compound & space group & system & functional & substitutional energy [eV] \\
\hline
TaSi2 (tantalum disilicide) & P3112 & point defect Nb_Si, 1 out of 18 & r²SCAN+D3(BJ) & 2.05 \\